First-principles data

Within PBEsol at r²SCAN's lattice, a defect pair of H in an interstitial position and a C atom occupying an O lattice site in monoclinic gallium sesquioxide (defect charge +1, O site with CN = 3, C1 point symmetry) is found to have a H–O bond length at the defect (80-site supercell, single k-point) of 1.087 Å, a d(H···O) to the closest acceptor faced by the defect H (80-site supercell, 1 k-point) of 1.379 Å and a C–O bond length at the defect (80-site supercell, single k-point) of 1.567 Å.